DFT results

compound & symmetry & case & theory & remark & result \\
\hline
InP(110) surface carrying 10.9 adsorbed hydrogen atoms per nm², with no adsorbates beforehand & - & removal of one surface atom as InH2(g), 1.47 nm² cell & r2SCAN+rVV10 & not checked against measurements; a rebuilt layer, which a real surface needn't reach; an upper bound & removal energy (at the easiest site found, with any ligands taken from the surface) 3.95 eV \\
Al(CH$_{3}$)$_{2}$Cl_ad on the NiAl(110) facet terminated by both Al and Ni and already bearing CO at a surface density of 8.5 nm⁻² & - & 0.94 nm² cell & rev-vdW-DF2 & this method missed its lab check on clean surfaces; it binds differently on the clean surface & change in adsorption energy from the clean surface (positive if weaker) 0.58 eV \\
atomic molybdenum adsorbed on suspended monolayer 2H-MoS$_{2}$ subjected to 2% equibiaxial tension & - & - & HSE06 hybrid DFT & - & most stable charge with Fermi level in mid gap 1 e; highest stable charge 1 e; lowest stable charge 0.00 e \\
OH-terminated amorphous TiO$_{2}$ (4.1 OH nm⁻²) & - & reaction MoCl5 → MoCl4* + Cl* at a full inhibitor layer of (dimethylamino)trimethylsilane (bound by SiMe3(NMe2) + H* → SiC3H9* + C2H7N; 3.4 per nm²), 1.46 nm² cell, gas at 10 Pa & transition-state theory on rev-vdW-DF2//r2SCAN+rVV10 & not checked against measurements; from a constrained structure, not a true saddle; one patch of a glass that a learned potential made; the product can fall back, so it assumes a further step that takes 1 s; the top may be a constrained point on the way into the layer; with estimated vibrations & log10 of the net rate per site in s⁻¹, ignoring competing reactions (250 °C) -11.3; log10 of the net rate per site in s⁻¹, ignoring competing reactions (400 °C) -11.9; log10 of the net rate per site in s⁻¹, ignoring competing reactions (550 °C) -12.3 \\
the reaction Pt(CH3)* + O* → Pt(CH2)* + OH* on Pt(111) & - & - & rev-vdW-DF2 & this method puts whole depositions too far uphill & reaction energy (each species adsorbed separately) 0.06 eV \\
La atom dissolved interstitially in amorphous Si$_{3}$N$_{4}$ & - & charge +3, Fermi level at mid-gap, mean over cells' lowest sites & HSE06 on r2SCAN geometries & not checked against measurements; a learned potential made the glass; the guest binds to a flaw of the glass in some cells & solution energy (against a free La atom) -4.92 eV \\
gas-phase dissociative ionization e⁻ + BH2Et → BHEt + H⁺ + 2 e⁻ & - & - & CCSD(T)//ωB97X-D3(BJ) & not checked against measurements & thermochemical threshold energy at 0 K 18.03 eV \\
N_ad on the Co/Si-terminated (110) facet of CoSi$_{2}$ & - & - & rev-vdW-DF2 & - & shortest bond from adsorbate N to surface Si 1.66 Å; shortest bond from adsorbate N to surface Co 2.22 Å \\
the reaction SiH3* → SiH2* + H* on Sc/Si-terminated ScSi(010) (axes c < a < b) & - & - & harmonic transition-state theory on RPBE//rev-vdW-DF2 & the program warned about an electronic state & log10 of the backward rate constant in s⁻¹ (300 °C, per site at unit coverages) 8.8 \\
OH-terminated amorphous Ta$_{2}$O$_{5}$ (4.7 OH nm⁻²) & - & reaction [C5H7O2]* + Ru(tmm)(CO)3 → [C5H7O2]Ru(tmm)(CO)2* + CO (Ru(tmm)(CO)3 = tricarbonyl(trimethylenemethane)ruthenium) at a full inhibitor layer of acetylacetone (enol) (bound by Hacac + OH* → C5H7O2* + H2O; 3.1 per nm²), 1.27 nm² cell, gas at 10 Pa & transition-state theory on HSE06-D3(BJ)//r2SCAN+rVV10 & not checked against measurements; an unconfirmed saddle; one patch of a glass that a learned potential made; the slab has a lower form; with estimated vibrations & log10 of the net rate per site in s⁻¹, ignoring competing reactions (150 °C) -19.6; log10 of the net rate per site in s⁻¹, ignoring competing reactions (250 °C) -16.0; log10 of the net rate per site in s⁻¹, ignoring competing reactions (350 °C) -13.5 \\
Hf$_{0.5}$Zr$_{0.5}$O$_{2}$:(Al,W) in the polar Pca2₁ phase, on 12.5% and 6.25% of cation sites respectively & - & stress-free, one quasi-random Hf13Zr13Al4W2O64 cell & r2SCAN+rVV10 & - & effective coordination number of Al 5.1; mean bond length of Al 1.928 Å; effective coordination number of Hf 6.3; mean bond length of Hf 2.109 Å; effective coordination number of Zr 6.4; mean bond length of Zr 2.130 Å \\
gas-phase reaction VO(NMe2)3 → VO(NMe2)2 + NMe2 & - & - & PBE0-D3(BJ) & - & V-N distance to the leaving ligand in the reactant 1.847 Å; total Wiberg-Mayer bond order to the leaving ligand 0.95; relaxed force constant of the bond that breaks 341 N/m; Bader charge on the leaving ligand in the reactant -0.42 e; electronic dissociation energy to unrelaxed fragments 316 kJ/mol \\
reactant-side complex (gas-phase ligand exchange, Ta(CH$_{3}$)$_{3}$Cl$_{2}$ + AlH$_{3}$ → TaH(CH$_{3}$)$_{3}$Cl + AlH$_{2}$Cl) & - & singlet & ωB97X-D3(BJ) & - & Ta-Cl distance (bond that the reaction breaks) 2.33 Å; Ta-Cl Mayer bond order (bond that the reaction breaks) 1.16; Al-H distance (bond that the reaction breaks) 1.68 Å; Al-H Mayer bond order (bond that the reaction breaks) 0.40; Ta-H distance (bond that the reaction forms) 1.90 Å; Ta-H Mayer bond order (bond that the reaction forms) 0.50 \\
reduced-density amorphous InGaZnO$_{4}$ (ρ = 4.75 g cm⁻³) & - & In atom (bonded to 5 O; 2.72 Å from the defect) at interstitial H (charge -1; as a hydroxyl; nearest metals Zn at 2.3 Å, In at 2.6 Å, In at 2.7 Å, In at 2.8 Å and Ga at 2.9 Å) & LAK on r2SCAN geometries & such values missed their lab check, which had only other elements; a learned potential made the glass; metals trap two of the electrons, and in HSE06 such forms are almost never as stable as charge +1; includes a lasting rearrangement of the glass & quadrupole coupling C_Q of ¹¹⁵In -179 MHz \\
copper dialuminide & I4/mcm & interstitial Cu (Cu$_{i}$) & r2SCAN meta-GGA & - & relaxation volume (192-site supercell) 17.7 Å³; distance from the defect atom to the nearest Al atom 2.26 Å; Bader charge of the Cu defect atom -1.98 e \\
gaseous SeO(OH) & - & name: hydroxooxoselenium & ωB97M-V without VV10//ωB97X-D3(BJ) & - & dipole moment 1.43 D \\